Computed values

monoclinic potassium sodium barium oxide K4Na14Ba9O18 (No. 12) by r2SCAN with spin-orbit coupling -> r²SCAN band gap including spin–orbit coupling 3.08 eV
tetragonal silver magnesium aluminum telluride AgMg2AlTe4 (No. 121) by r2SCAN with spin-orbit coupling -> r²SCAN band gap including spin–orbit coupling 2.17 eV
monoclinic Ag1 Ba2 Cs1 F2 Hg2 Se2 Te2 (No. 8) by r2SCAN with spin-orbit coupling -> r²SCAN band gap including spin–orbit coupling 1.42 eV
MgZn2Te3 (I-4m2) by r2SCAN with spin-orbit coupling -> r²SCAN band gap including spin–orbit coupling 1.83 eV